Relaxed structures from a DFT study of interstitial H at the (100) twin boundary in monoclinic HfO2

They can include metastable forms and reference structures, such as a clean host or a free molecule. Learned potentials proposed many of the starting structures, and made any amorphous part.

A periodic cell (HHf96O192, charge +1), relaxed in r2SCAN:
289
Lattice="10.3634 5.2949 0 0 10.5898 0 0 0 30.2967" pbc="T T T"
O 1.317 1.303 0.273
O 1.283 3.948 0.273
O 6.468 3.952 0.27
O 1.317 6.596 0.271
O 6.497 6.599 0.271
O 1.285 9.244 0.27
O 6.465 9.245 0.27
O 6.499 11.894 0.268
Hf 2.809 2.653 1.122
Hf 4.977 5.303 1.124
Hf 10.155 5.3 1.117
Hf 2.81 7.946 1.119
Hf 7.989 7.951 1.122
Hf 4.974 10.596 1.115
Hf 10.151 10.597 1.117
Hf 7.998 13.249 1.113
O 3.464 4.381 2.179
O 4.311 7.02 2.187
O 9.493 7.019 2.185
O 3.476 9.665 2.184
O 8.657 9.664 2.188
O 4.32 12.319 2.177
O 9.493 12.316 2.182
O 8.657 14.967 2.185
O 1.741 2.607 2.889
O 0.862 5.259 2.874
O 6.049 5.255 2.881
O 1.733 7.902 2.878
O 6.916 7.904 2.881
O 0.865 10.548 2.876
O 6.065 10.556 2.866
O 6.933 13.207 2.871
Hf 0.215 1.71 3.905
Hf 2.372 4.384 3.898
Hf 7.568 4.369 3.918
Hf 0.214 7.012 3.915
Hf 5.404 7.01 3.916
Hf 2.377 9.647 3.903
Hf 7.563 9.655 3.916
Hf 5.441 12.306 3.886
O 3.959 3.017 4.75
O 3.844 5.654 4.796
O 9.038 5.651 4.811
O 3.933 8.303 4.797
O 9.124 8.299 4.796
O 9.028 10.947 4.793
O 3.867 10.958 4.766
O 9.117 13.594 4.797
O 1.279 3.13 5.323
O 1.329 5.785 5.314
O 6.522 5.791 5.317
O 1.262 8.436 5.317
O 6.446 8.434 5.319
O 1.359 11.083 5.304
O 6.516 11.083 5.315
O 6.451 13.732 5.311
Hf 2.859 1.803 6.018
Hf 4.974 4.436 6.18
Hf 2.807 7.07 6.178
Hf 7.996 7.08 6.179
Hf 4.961 9.715 6.177
Hf 10.148 9.718 6.176
Hf 7.995 12.37 6.172
Hf 10.164 15.015 6.185
O 3.441 3.515 7.2
O 4.323 6.178 7.227
O 9.564 6.225 7.226
O 3.446 8.818 7.228
O 8.622 8.836 7.219
O 4.266 11.464 7.229
O 9.506 11.464 7.226
O 8.638 14.134 7.225
O 0.853 4.335 7.935
O 6.037 4.407 7.931
O 1.731 7.021 7.933
O 6.926 7.046 7.93
O 0.85 9.688 7.948
O 6.034 9.707 7.922
O 6.902 12.354 7.916
O 1.873 1.605 7.961
H 2.635 11.657 8.249
Hf 0.121 0.815 9.033
Hf 2.41 3.568 8.991
Hf 0.202 6.148 8.975
Hf 5.403 6.168 8.971
Hf 2.365 8.775 8.978
Hf 7.549 8.81 8.965
Hf 5.407 11.455 8.968
Hf 7.545 14.095 8.963
O 3.905 2.151 9.813
O 3.852 4.807 9.837
O 9.026 4.798 9.835
O 3.918 7.446 9.842
O 3.824 10.105 9.819
O 9.027 10.085 9.837
O 9.098 12.735 9.836
O 9.076 7.439 9.851
O 1.236 2.292 10.292
O 6.509 10.238 10.35
O 1.344 4.939 10.356
O 6.516 4.937 10.358
O 1.241 7.575 10.363
O 6.423 7.591 10.356
O 1.324 10.227 10.37
O 6.423 12.878 10.352
Hf 4.968 3.578 11.244
Hf 2.804 6.233 11.249
Hf 4.955 8.879 11.231
Hf 10.139 8.87 11.233
Hf 2.796 11.52 11.245
Hf 7.982 11.517 11.238
Hf 10.143 14.153 11.25
Hf 7.96 6.23 11.259
O 3.44 2.688 12.258
O 4.316 5.331 12.273
O 9.487 5.328 12.268
O 3.444 7.987 12.274
O 8.628 7.983 12.278
O 4.309 10.632 12.265
O 9.498 10.626 12.266
O 8.624 13.27 12.273
O 1.696 0.929 12.957
O 0.873 3.572 12.954
O 6.051 3.571 12.965
O 1.709 6.221 12.968
O 6.88 6.225 12.974
O 0.865 8.862 12.97
O 6.048 8.868 12.959
O 6.887 11.513 12.962
Hf 2.369 2.645 14.027
Hf 0.205 5.29 14.026
Hf 5.382 5.29 14.037
Hf 2.372 7.939 14.034
Hf 7.55 7.944 14.034
Hf 0.199 10.586 14.029
Hf 5.387 10.585 14.026
Hf 7.552 13.23 14.032
O 3.861 3.994 14.876
O 3.894 6.642 14.88
O 9.074 6.643 14.877
O 3.863 9.29 14.877
O 9.046 9.29 14.878
O 3.893 11.938 14.873
O 9.077 11.937 14.877
O 9.043 14.584 14.877
O 1.303 1.347 15.413
O 1.273 3.993 15.413
O 6.453 3.993 15.419
O 1.304 6.641 15.42
O 6.485 6.642 15.423
O 1.271 9.291 15.418
O 6.454 9.29 15.416
O 6.485 11.935 15.417
Hf 4.961 2.641 16.29
Hf 2.796 5.29 16.291
Hf 7.978 5.291 16.291
Hf 4.961 7.938 16.292
Hf 10.143 7.937 16.29
Hf 2.797 10.586 16.289
Hf 7.981 10.586 16.29
Hf 10.143 13.233 16.291
O 3.455 3.571 17.332
O 4.303 6.218 17.334
O 9.486 6.218 17.332
O 3.455 8.866 17.333
O 8.637 8.866 17.333
O 4.304 11.513 17.332
O 9.485 11.514 17.334
O 8.637 14.161 17.333
O 0.862 2.686 18.024
O 1.716 5.332 18.025
O 6.899 5.334 18.026
O 0.862 7.981 18.026
O 6.043 7.982 18.026
O 1.718 10.629 18.025
O 6.899 10.628 18.025
O 6.043 13.276 18.025
Hf 0.212 0.935 19.078
Hf 2.369 3.582 19.079
Hf 0.212 6.23 19.079
Hf 5.394 6.23 19.079
Hf 2.369 8.877 19.078
Hf 7.551 8.877 19.079
Hf 5.394 11.524 19.078
Hf 7.55 14.172 19.078
O 3.844 2.297 19.939
O 3.92 4.944 19.938
O 9.102 4.944 19.938
O 3.844 7.592 19.939
O 9.026 7.592 19.939
O 3.921 10.239 19.938
O 9.102 10.239 19.938
O 9.025 12.887 19.939
O 1.332 2.158 20.46
O 1.251 4.806 20.461
O 6.433 4.805 20.462
O 1.332 7.453 20.46
O 6.514 7.453 20.461
O 1.251 10.101 20.461
O 6.433 10.101 20.461
O 6.513 12.747 20.46
Hf 4.961 3.519 21.332
Hf 2.806 6.167 21.331
Hf 7.988 6.166 21.331
Hf 4.961 8.814 21.332
Hf 10.143 8.814 21.332
Hf 2.806 11.461 21.331
Hf 7.988 11.461 21.331
Hf 10.143 14.109 21.332
O 3.449 4.411 22.369
O 8.631 4.411 22.369
O 4.319 7.058 22.369
O 9.501 7.058 22.369
O 3.449 9.706 22.369
O 8.631 9.706 22.369
O 4.319 12.353 22.369
O 9.501 12.353 22.369
O 1.729 0.886 23.075
O 0.86 3.534 23.075
O 6.041 3.534 23.075
O 1.729 6.181 23.076
O 6.91 6.181 23.075
O 0.859 8.829 23.075
O 6.041 8.829 23.075
O 6.91 11.476 23.075
Hf 0.217 1.779 24.115
Hf 2.372 4.426 24.116
Hf 7.554 4.426 24.115
Hf 0.217 7.074 24.115
Hf 5.399 7.074 24.115
Hf 2.372 9.721 24.115
Hf 7.554 9.721 24.115
Hf 5.399 12.369 24.115
O 3.847 3.14 24.984
O 3.926 5.787 24.983
O 9.108 5.787 24.983
O 3.847 8.435 24.984
O 9.029 8.435 24.984
O 3.926 11.082 24.983
O 9.108 11.082 24.983
O 9.028 13.73 24.983
O 1.335 3.001 25.505
O 1.257 5.648 25.506
O 6.439 5.649 25.506
O 1.335 8.295 25.505
O 6.517 8.296 25.505
O 1.257 10.944 25.506
O 6.439 10.944 25.506
O 6.516 13.591 25.505
Hf 2.809 1.716 26.369
Hf 4.966 4.363 26.369
Hf 2.81 7.01 26.368
Hf 7.992 7.011 26.368
Hf 4.966 9.658 26.368
Hf 10.148 9.658 26.369
Hf 7.991 12.306 26.367
Hf 10.148 14.953 26.368
O 4.317 2.611 27.42
O 3.46 5.259 27.42
O 8.643 5.26 27.419
O 4.317 7.906 27.419
O 9.498 7.907 27.42
O 3.46 10.554 27.419
O 8.642 10.554 27.418
O 9.499 13.201 27.418
O 1.721 1.726 28.112
O 0.875 4.374 28.113
O 6.057 4.374 28.111
O 1.723 7.02 28.111
O 6.903 7.022 28.111
O 0.876 9.668 28.11
O 6.056 9.669 28.111
O 6.903 12.317 28.11
Hf 0.217 2.655 29.157
Hf 2.381 5.3 29.159
Hf 7.562 5.304 29.156
Hf 0.22 7.949 29.154
Hf 5.399 7.949 29.156
Hf 2.381 10.597 29.157
Hf 7.561 10.598 29.155
Hf 5.399 13.245 29.157
O 3.876 3.95 30.029
O 3.907 6.598 30.028
O 9.088 6.6 30.028
O 3.874 9.245 30.025
O 9.054 9.248 30.027
O 3.906 11.892 30.025
O 9.089 11.895 30.023
O 9.059 14.543 30.024

A periodic cell (HHf96O192, charge +1), relaxed in r2SCAN:
289
Lattice="10.3634 5.2949 0 0 10.5898 0 0 0 30.2967" pbc="T T T"
O 1.335 1.306 0.305
O 1.302 3.953 0.305
O 6.484 3.953 0.305
O 1.334 6.601 0.305
O 6.516 6.601 0.305
O 1.302 9.248 0.305
O 6.484 9.248 0.305
O 6.516 11.896 0.305
Hf 2.828 2.658 1.159
Hf 4.992 5.305 1.16
Hf 10.174 5.305 1.16
Hf 2.828 7.952 1.158
Hf 8.009 7.952 1.159
Hf 4.992 10.6 1.158
Hf 10.173 10.599 1.158
Hf 8.009 13.247 1.158
O 3.491 4.376 2.219
O 4.331 7.025 2.218
O 9.514 7.026 2.218
O 3.491 9.672 2.218
O 8.671 9.672 2.217
O 4.33 12.319 2.219
O 9.513 12.319 2.216
O 8.671 14.967 2.217
O 1.754 2.616 2.912
O 0.888 5.262 2.91
O 6.069 5.263 2.911
O 1.754 7.912 2.91
O 6.934 7.911 2.912
O 0.888 10.558 2.913
O 6.068 10.559 2.911
O 6.934 13.206 2.911
Hf 0.244 1.724 3.946
Hf 2.399 4.37 3.948
Hf 7.581 4.371 3.947
Hf 0.243 7.018 3.943
Hf 5.424 7.017 3.948
Hf 2.402 9.667 3.946
Hf 7.579 9.665 3.946
Hf 5.424 12.313 3.947
O 3.954 3.009 4.83
O 3.87 5.655 4.825
O 9.054 5.659 4.824
O 3.955 8.306 4.823
O 9.137 8.307 4.823
O 3.871 10.954 4.832
O 9.051 10.952 4.823
O 9.138 13.6 4.818
O 1.358 5.798 5.344
O 6.542 5.798 5.347
O 1.287 8.445 5.345
O 6.466 8.446 5.349
O 1.36 11.094 5.348
O 6.538 11.092 5.346
O 6.468 13.74 5.347
O 1.286 3.149 5.351
Hf 2.834 1.79 6.206
Hf 4.995 4.436 6.203
Hf 2.831 7.085 6.195
Hf 8.018 7.088 6.197
Hf 4.992 9.733 6.206
Hf 10.173 9.732 6.202
Hf 8.018 12.373 6.193
Hf 10.18 15.028 6.193
O 4.351 6.201 7.242
O 8.672 14.129 7.241
O 3.49 3.541 7.264
O 9.526 6.191 7.254
O 3.482 8.837 7.253
O 8.665 8.841 7.253
O 4.338 11.487 7.268
O 9.525 11.485 7.254
O 6.939 12.365 7.95
O 1.763 1.776 7.975
O 0.884 4.419 7.961
O 6.07 4.43 7.965
O 1.761 7.065 7.956
O 6.948 7.081 7.955
O 0.883 9.718 7.957
O 6.066 9.726 7.967
Hf 0.238 0.882 8.983
Hf 2.396 3.535 8.989
Hf 0.243 6.176 8.99
Hf 5.426 6.21 8.967
Hf 2.397 8.818 8.98
Hf 7.587 8.836 8.991
Hf 5.427 11.482 8.994
Hf 7.606 14.12 8.963
O 3.872 4.838 9.844
O 3.954 2.191 9.943
O 9.052 4.819 9.869
O 3.957 7.477 9.869
O 9.154 7.472 9.875
O 3.859 10.119 9.874
O 9.056 10.11 9.88
O 9.136 12.756 9.869
O 1.316 2.309 10.424
O 1.363 4.956 10.389
O 6.543 4.975 10.38
O 1.281 7.605 10.383
O 6.474 7.618 10.386
O 1.351 10.243 10.389
O 6.534 10.267 10.391
O 6.484 12.918 10.369
Hf 5.075 3.68 11.153
Hf 2.798 11.484 11.237
Hf 2.823 6.258 11.255
Hf 8.028 6.256 11.261
Hf 4.995 8.894 11.256
Hf 10.181 8.892 11.26
Hf 8.015 11.534 11.262
Hf 10.162 14.175 11.256
O 4.317 5.323 12.291
O 9.509 5.328 12.309
O 3.493 7.99 12.311
O 8.693 7.974 12.324
O 4.322 10.643 12.322
O 9.509 10.622 12.319
O 8.663 13.276 12.312
O 3.627 2.633 12.435
O 1.719 0.972 12.999
H 4.348 2.252 12.963
O 0.963 3.608 12.985
O 6.052 3.561 12.971
O 1.719 6.248 12.986
O 6.905 6.221 12.983
O 0.911 8.89 12.982
O 6.095 8.875 12.989
O 6.894 11.529 12.988
Hf 5.399 5.291 14.045
Hf 0.227 10.578 14.049
Hf 0.227 5.304 14.06
Hf 2.398 7.94 14.052
Hf 7.584 7.928 14.059
Hf 5.429 10.551 14.074
Hf 7.574 13.229 14.052
Hf 2.305 2.648 14.173
O 3.859 3.995 14.912
O 3.918 6.639 14.911
O 9.099 6.638 14.92
O 3.897 9.286 14.922
O 9.068 9.29 14.916
O 9.096 11.941 14.91
O 3.922 11.951 14.889
O 9.067 14.583 14.91
O 6.465 3.986 15.431
O 1.328 6.638 15.449
O 6.506 6.63 15.445
O 1.298 9.287 15.445
O 1.318 1.344 15.481
O 1.264 3.991 15.482
O 6.486 9.271 15.457
O 6.508 11.924 15.452
Hf 4.984 2.642 16.328
Hf 2.821 5.298 16.335
Hf 7.995 5.281 16.321
Hf 4.989 7.927 16.328
Hf 2.825 10.568 16.336
Hf 8.001 10.588 16.329
Hf 10.166 13.232 16.324
Hf 10.129 7.936 16.356
O 3.47 3.564 17.364
O 4.324 6.214 17.372
O 9.489 6.215 17.381
O 3.479 8.859 17.373
O 8.647 8.869 17.38
O 4.327 11.509 17.359
O 9.509 11.51 17.366
O 8.655 14.154 17.364
O 0.876 2.682 18.069
O 1.738 5.332 18.064
O 6.91 5.322 18.054
O 0.883 7.978 18.059
O 6.067 7.973 18.063
O 1.734 10.62 18.059
O 6.914 10.626 18.062
O 6.063 13.272 18.057
Hf 0.231 0.929 19.122
Hf 2.387 3.579 19.119
Hf 0.23 6.228 19.117
Hf 5.415 6.225 19.121
Hf 2.388 8.871 19.121
Hf 7.564 8.876 19.129
Hf 5.411 11.522 19.117
Hf 7.571 14.169 19.116
O 3.863 2.294 19.972
O 3.939 4.94 19.973
O 9.119 4.94 19.974
O 3.863 7.587 19.975
O 9.043 7.589 19.977
O 3.937 10.236 19.972
O 9.118 10.237 19.974
O 9.045 12.884 19.974
O 1.351 2.154 20.498
O 1.268 4.802 20.497
O 6.452 4.803 20.495
O 1.351 7.45 20.496
O 6.531 7.45 20.499
O 1.269 10.097 20.497
O 6.448 10.1 20.499
O 6.533 12.745 20.492
Hf 4.979 3.516 21.372
Hf 2.824 6.163 21.372
Hf 8.007 6.164 21.374
Hf 4.976 8.811 21.375
Hf 10.161 8.811 21.373
Hf 2.825 11.459 21.372
Hf 8.006 11.46 21.372
Hf 10.16 14.106 21.373
O 3.466 4.408 22.404
O 4.338 7.055 22.406
O 9.521 7.055 22.406
O 3.465 9.704 22.405
O 8.646 9.704 22.404
O 4.34 12.35 22.403
O 9.521 12.351 22.405
O 8.648 14.999 22.405
O 0.878 3.532 23.112
O 6.061 3.532 23.11
O 1.745 6.179 23.111
O 6.927 6.179 23.112
O 0.879 8.827 23.111
O 6.059 8.827 23.111
O 1.746 11.474 23.112
O 6.927 11.475 23.111
Hf 0.235 1.778 24.157
Hf 2.39 4.425 24.156
Hf 7.572 4.425 24.157
Hf 0.235 7.072 24.156
Hf 5.417 7.072 24.157
Hf 2.39 9.72 24.157
Hf 7.572 9.72 24.156
Hf 5.417 12.368 24.156
O 3.866 3.139 25.018
O 3.943 5.786 25.018
O 9.125 5.786 25.018
O 3.866 8.434 25.019
O 9.047 8.434 25.019
O 3.943 11.081 25.018
O 9.125 11.081 25.018
O 9.047 13.729 25.019
O 1.354 3.001 25.541
O 1.274 5.648 25.541
O 6.456 5.648 25.542
O 1.354 8.295 25.541
O 6.536 8.295 25.541
O 1.274 10.943 25.542
O 6.456 10.944 25.541
O 6.536 13.59 25.54
Hf 2.828 1.715 26.409
Hf 4.983 4.363 26.409
Hf 2.828 7.01 26.409
Hf 8.01 7.01 26.409
Hf 4.984 9.657 26.409
Hf 10.165 9.657 26.409
Hf 8.009 12.305 26.408
Hf 10.165 14.952 26.409
O 4.336 2.611 27.454
O 3.477 5.259 27.454
O 8.658 5.259 27.454
O 4.336 7.906 27.454
O 9.518 7.906 27.454
O 3.477 10.554 27.454
O 8.658 10.553 27.454
O 9.518 13.2 27.454
O 1.738 1.726 28.146
O 0.894 4.374 28.146
O 6.076 4.374 28.146
O 1.738 7.021 28.146
O 6.92 7.021 28.146
O 0.894 9.669 28.146
O 6.076 9.669 28.146
O 6.92 12.316 28.146
Hf 0.235 2.656 29.197
Hf 2.398 5.303 29.197
Hf 7.58 5.303 29.197
Hf 0.235 7.951 29.197
Hf 5.417 7.951 29.197
Hf 2.398 10.598 29.197
Hf 7.58 10.598 29.197
Hf 5.417 13.246 29.196
O 3.893 3.953 30.061
O 3.924 6.6 30.061
O 9.106 6.599 30.061
O 3.893 9.248 30.06
O 9.074 9.247 30.06
O 3.924 11.895 30.061
O 9.106 11.894 30.06
O 9.075 14.542 30.06

A periodic cell (HHf96O192, charge +1), relaxed in r2SCAN:
289
Lattice="10.3634 5.2949 0 0 10.5898 0 0 0 30.2967" pbc="T T T"
O 1.314 1.313 0.35
O 1.282 3.961 0.35
O 6.464 3.96 0.35
O 1.314 6.608 0.35
O 6.496 6.608 0.351
O 1.282 9.255 0.35
O 6.464 9.255 0.351
O 6.496 11.903 0.35
Hf 2.807 2.664 1.21
Hf 4.971 5.311 1.21
Hf 10.152 5.311 1.21
Hf 2.807 7.959 1.21
Hf 7.989 7.959 1.21
Hf 4.971 10.607 1.21
Hf 10.152 10.606 1.21
Hf 7.989 13.254 1.21
O 3.468 4.383 2.265
O 4.31 7.03 2.265
O 9.492 7.03 2.264
O 3.468 9.677 2.265
O 8.649 9.677 2.265
O 4.31 12.325 2.265
O 9.491 12.325 2.265
O 8.649 14.973 2.265
O 1.729 2.621 2.957
O 0.867 5.268 2.957
O 6.048 5.268 2.958
O 1.728 7.916 2.956
O 6.91 7.915 2.957
O 0.867 10.563 2.956
O 6.049 10.563 2.957
O 6.91 13.211 2.958
Hf 0.22 1.726 3.998
Hf 2.375 4.373 3.999
Hf 7.557 4.373 3.998
Hf 0.22 7.021 3.999
Hf 5.401 7.021 3.999
Hf 2.375 9.668 3.997
Hf 7.557 9.668 3.999
Hf 5.402 12.316 3.998
O 3.93 3.012 4.871
O 3.848 5.659 4.873
O 9.029 5.659 4.87
O 3.928 8.306 4.871
O 9.111 8.307 4.871
O 3.847 10.954 4.87
O 9.029 10.955 4.871
O 9.11 13.601 4.872
O 1.259 3.151 5.394
O 1.335 5.798 5.394
O 6.517 5.798 5.394
O 1.259 8.445 5.393
O 6.44 8.446 5.393
O 1.335 11.093 5.392
O 6.516 11.094 5.394
O 6.441 13.741 5.395
Hf 2.811 1.79 6.248
Hf 10.147 15.026 6.25
Hf 4.967 4.438 6.253
Hf 2.81 7.084 6.253
Hf 7.992 7.085 6.251
Hf 4.964 9.732 6.25
Hf 10.147 9.733 6.251
Hf 7.991 12.38 6.253
O 3.455 3.545 7.3
O 4.321 6.192 7.303
O 9.504 6.192 7.297
O 3.456 8.837 7.301
O 8.633 8.842 7.298
O 4.32 11.487 7.3
O 9.502 11.489 7.301
O 8.636 14.135 7.301
O 1.736 1.774 8.004
O 0.854 4.42 8.009
O 6.04 4.421 8.012
O 1.733 7.067 8.008
O 6.916 7.069 8.008
O 0.862 9.715 8.003
O 6.039 9.718 8.007
O 6.917 12.363 8.011
Hf 0.225 0.879 9.03
Hf 2.369 3.53 9.032
Hf 0.216 6.18 9.039
Hf 5.402 6.179 9.038
Hf 2.373 8.82 9.037
Hf 7.552 8.83 9.033
Hf 5.4 11.472 9.035
Hf 7.557 14.119 9.037
O 3.925 2.17 9.918
O 3.843 4.814 9.919
O 9.03 4.821 9.908
O 3.931 7.464 9.918
O 9.116 7.47 9.903
O 3.845 10.112 9.915
O 9.02 10.119 9.913
O 9.107 12.762 9.925
O 1.26 2.306 10.435
O 1.333 4.956 10.437
O 6.518 4.953 10.447
O 1.258 7.6 10.439
O 6.445 7.603 10.436
O 1.332 10.242 10.435
O 6.51 10.253 10.441
O 6.432 12.903 10.441
Hf 4.959 3.596 11.278
Hf 2.81 6.242 11.296
Hf 8.008 6.249 11.269
Hf 4.968 8.886 11.297
Hf 10.145 8.897 11.273
Hf 2.811 11.524 11.28
Hf 7.979 11.54 11.304
Hf 10.142 14.179 11.296
O 9.489 5.338 12.347
O 4.344 5.37 12.343
O 8.644 8.006 12.336
O 9.499 10.655 12.35
O 3.456 2.679 12.364
O 3.456 7.992 12.355
O 4.305 10.628 12.356
O 8.605 13.307 12.352
O 1.683 0.899 13.016
O 0.842 3.568 13.034
O 1.734 6.211 13.047
O 6.944 6.241 13.034
O 6.052 8.861 13.048
O 5.979 3.565 13.089
O 0.852 8.845 13.051
O 6.892 11.524 13.052
H 4.482 3.426 14.014
Hf 2.274 2.57 14.061
Hf 0.216 5.304 14.084
Hf 5.466 5.418 14.067
Hf 2.377 7.938 14.087
Hf 7.597 7.985 14.091
Hf 0.182 10.564 14.097
Hf 5.386 10.585 14.094
Hf 7.558 13.245 14.101
O 3.954 3.844 14.755
O 3.905 6.597 14.965
O 9.077 6.653 14.96
O 3.877 9.262 14.964
O 9.08 9.303 14.97
O 3.884 11.903 14.975
O 9.08 11.95 14.962
O 9.04 14.592 14.968
O 1.279 1.326 15.489
O 1.34 3.995 15.471
O 6.44 4.048 15.496
O 1.303 6.651 15.503
O 6.508 6.696 15.489
O 1.281 9.288 15.497
O 6.476 9.32 15.496
O 6.495 11.958 15.504
Hf 5.001 2.597 16.417
Hf 2.761 5.342 16.413
Hf 7.98 5.307 16.375
Hf 10.153 7.944 16.374
Hf 4.978 7.952 16.373
Hf 2.802 10.574 16.364
Hf 7.992 10.6 16.373
Hf 10.148 13.246 16.374
O 3.462 3.609 17.326
O 4.31 6.242 17.42
O 9.491 6.243 17.421
O 3.466 8.876 17.421
O 8.655 8.884 17.419
O 4.313 11.515 17.438
O 9.5 11.528 17.422
O 8.642 14.18 17.42
O 0.892 2.708 18.093
O 1.737 5.381 18.108
O 6.905 5.352 18.11
O 0.867 8.001 18.111
O 6.056 8.003 18.106
O 1.725 10.644 18.105
O 6.913 10.649 18.112
O 6.057 13.285 18.124
Hf 0.223 0.953 19.163
Hf 2.393 3.594 19.154
Hf 0.203 6.26 19.178
Hf 5.403 6.252 19.166
Hf 2.376 8.894 19.166
Hf 7.564 8.894 19.164
Hf 5.409 11.525 19.188
Hf 7.569 14.196 19.174
O 3.857 2.316 20.005
O 3.928 4.955 20.005
O 9.111 4.963 20.02
O 3.851 7.606 20.023
O 9.041 7.612 20.019
O 3.928 10.253 20.028
O 9.109 10.26 20.027
O 9.038 12.906 20.023
O 1.351 2.179 20.531
O 1.264 4.813 20.517
O 6.44 4.824 20.545
O 1.339 7.469 20.547
O 6.526 7.471 20.541
O 1.258 10.119 20.544
O 6.441 10.114 20.547
O 6.527 12.764 20.55
Hf 4.972 3.535 21.42
Hf 2.814 6.179 21.417
Hf 7.996 6.185 21.423
Hf 4.966 8.825 21.425
Hf 10.153 8.829 21.419
Hf 2.811 11.475 21.423
Hf 7.995 11.476 21.431
Hf 10.153 14.129 21.428
O 3.452 4.424 22.443
O 8.634 4.426 22.45
O 4.329 7.068 22.45
O 9.515 7.072 22.447
O 4.331 12.366 22.443
O 3.452 9.718 22.453
O 8.638 9.718 22.454
O 9.511 12.369 22.452
O 1.733 0.9 23.157
O 0.871 3.546 23.153
O 6.047 3.548 23.157
O 1.73 6.192 23.151
O 6.917 6.197 23.158
O 0.867 8.844 23.161
O 6.048 8.841 23.159
O 6.914 11.488 23.161
Hf 0.222 1.792 24.206
Hf 2.379 4.439 24.203
Hf 7.56 4.439 24.206
Hf 0.223 7.086 24.208
Hf 5.404 7.086 24.207
Hf 2.379 9.734 24.209
Hf 7.56 9.732 24.208
Hf 5.402 12.382 24.206
O 3.852 3.153 25.061
O 3.928 5.8 25.063
O 9.11 5.8 25.063
O 3.853 8.447 25.064
O 9.035 8.447 25.063
O 3.928 11.096 25.063
O 9.11 11.095 25.065
O 9.034 13.742 25.064
O 1.341 3.014 25.584
O 1.26 5.66 25.583
O 6.44 5.66 25.586
O 1.341 8.308 25.587
O 6.523 8.308 25.587
O 1.258 10.957 25.586
O 6.439 10.956 25.587
O 6.522 13.602 25.585
Hf 2.811 1.728 26.46
Hf 4.968 4.374 26.459
Hf 2.813 7.022 26.46
Hf 7.995 7.022 26.46
Hf 4.968 9.669 26.46
Hf 10.15 9.67 26.459
Hf 7.994 12.317 26.459
Hf 10.149 14.964 26.459
O 4.321 2.622 27.499
O 3.459 5.269 27.5
O 8.64 5.269 27.5
O 4.321 7.916 27.5
O 9.503 7.917 27.5
O 3.458 10.564 27.499
O 8.64 10.564 27.5
O 9.503 13.211 27.5
O 1.72 1.736 28.192
O 0.878 4.383 28.192
O 6.059 4.383 28.192
O 1.72 7.03 28.192
O 6.902 7.031 28.192
O 0.878 9.678 28.192
O 6.059 9.678 28.193
O 6.902 12.325 28.192
Hf 0.217 2.664 29.248
Hf 2.381 5.312 29.248
Hf 7.562 5.312 29.248
Hf 0.217 7.959 29.247
Hf 5.399 7.959 29.248
Hf 2.38 10.607 29.247
Hf 7.562 10.607 29.248
Hf 5.399 13.254 29.247
O 3.873 3.961 30.106
O 3.905 6.608 30.107
O 9.087 6.608 30.106
O 3.873 9.255 30.106
O 9.055 9.255 30.107
O 3.905 11.903 30.106
O 9.087 11.903 30.107
O 9.055 14.55 30.106
